First-principles data

## TiMoC in P3m1
PBEsol results
a-axis lattice constant: 2.985 Å
c: 4.774 Å

## ordered WS₁.₅Se₀.₅ in Cm, ultrathin sheet, 1 layer thick
PET-MAD-S 1.6+D3(BJ) (machine-learned potential) results
cleaving energy: 0.51 J m⁻²

## Mg₂Zn₂SeTe₃ in Pm, Sb_Te (site 3 of 3), biaxially strained by +2% in (001) (hexagonal {0001}), doped at 1 in 12
PBEsol+D3 results
remark: doubtful: it includes the strain energy of another functional's geometry
substitution energy E_sub: 2.17 eV

## Sb₂Ge₃O₉ in P6₃/m, ultrathin sheet, layer count 2
r2SCAN+D3(BJ) results
effective mass of electrons: 1.87 m₀

## SiGe in Cm, In substituting for Si (site 4 of 5), 1 in 15
PBEsol results
remark: doubtful
substitution energy E_sub: 0.82 eV

## Li₄AgCuSb₂ in R3m, (11-20)-oriented surface, thickness t = 11.5 Å
PBE results
remark: doubtful: the gap is so narrow that the bands may be crossed or inverted
computed direct band gap: 0.123 eV

## KMgBi in P4/nmm, neutral Bi vacancy, 24-atom cell, from the pure elements
MACE-MPA-0 (machine-learned potential) results
formation enthalpy: 2.50 eV

## ordered Sr₀.₂₅Ca₀.₇₅O in C2/m, (010)-oriented surface, thickness t = 8.6 Å
PBE+D3 results
E_vac − E_VBM: 3.34 eV

## PbCdTe2 in R-3m
PBEsol results
a-axis lattice constant: 4.406 Å
c: 21.48 Å

## ordered Ta₀.₇₅Nb₀.₂₅S₂ in P-3m1
r2SCAN+D3(BJ) results
mean density of states in a window of roughly ±0.4 eV centred on E_F: 0.465 states/eV per atom

## SnGe in P63/mmc, (11-20) surface, 8.2 Å film
PBE results
surface energy σ: 0.47 J m⁻²

## CsTlP₂S₆ in Imm2, (100)-oriented surface, thickness t = 10.6 Å
PBEsol results
computed bandgap energy: 1.63 eV